Computed values

Compound & Space group & Case & Method & Remark & Result \\
\hline
Pt2Sn2VS10 & P-3m1, #164 & - & r²SCAN+D3(BJ) & - & volume 20 Å³ per atom \\
CuNiCo2 & P21/m, #11 & uniaxial [100] strain of +3% & r²SCAN & - & density of states within about 0.2 eV of the Fermi level 0.918 states/eV per atom; spin polarisation near the Fermi level -67.60 %; largest spin moment on one atom 1.995 μB; energy relative to the unstrained cell 6.783 meV/atom; uniaxial stress, positive in tension 6.114 GPa \\
WHf6Si & Pm-3, #200 & - & SevenNet-0 (machine-learned potential) & - & energy of formation -0.2 eV per atom \\
NbKS3 & Amm2, #38 & uniaxial [001] strain of -3.6% & GGA-PBEsol & doubtful: the k-mesh, or the interpolation on it, may be too coarse & shortest distance from Nb to its first shell of neighbours 2.247 Å \\
Ru4W4Ta & I4/mmm, #139 & - & GGA-PBEsol & - & bulk modulus 296 GPa \\
TlLiKSb & R3m, #160 & - & GGA-PBEsol & - & calculated smallest direct gap 1.036 eV \\
YScCu2Te4 & P2/m & - & MACE-MPA-0+D3(BJ) (machine-learned potential) & without LO-TO splitting & top optical phonon 220 cm⁻¹ \\
MoTi2C2 & P-6m2, #187 & - & r²SCAN & - & density of states within about 0.2 eV of the Fermi level 0.415 states/eV per atom \\